First-principles data

r²SCAN, from the Fermi surface gives SrCa₂Pt₂Zn₂P₄ [P3̄m1] an average plasma frequency ω_p of 3.89 eV.

r²SCAN+rVV10, from the Fermi surface gives pyrite-type gold diantimonide an average plasma frequency ω_p of 4.96 eV.

r²SCAN, from the Fermi surface gives Pt₂Au₄Al [I4/mmm] an average plasma frequency ω_p of 7.70 eV.

r²SCAN+rVV10, from the Fermi surface predicts that Sc₂AsTe [P6₃/mmc] has an average plasma frequency ω_p of 3.29 eV.

r²SCAN, from the Fermi surface gives Rh₂Zn [Immm] an average plasma frequency ω_p of 4.82 eV.

r²SCAN, from the Fermi surface gives copper germanide [I4/mmm] an average plasma frequency ω_p of 7.07 eV.

r²SCAN, from the Fermi surface predicts that MgTi₃N [Pm3̄m] has an average plasma frequency ω_p of 3.25 eV.

r²SCAN, from the Fermi surface predicts that Cu₅Te₄ [P3̄m1] has an average plasma frequency ω_p of 2.81 eV.

r²SCAN, from the Fermi surface predicts that LuHf₃C₄ [Cmmm] has an average plasma frequency ω_p of 5.20 eV.

r²SCAN, from the Fermi surface predicts that Be₄Si [I4/m] has an average plasma frequency ω_p of 10.39 eV.

r²SCAN, from the Fermi surface gives Ba₂Ti₃Nb₅O₁₂ [P4mm] an average plasma frequency ω_p of 2.17 eV.

r²SCAN, from the Fermi surface predicts that GaGe [Cmcm] has an average plasma frequency ω_p of 7.42 eV.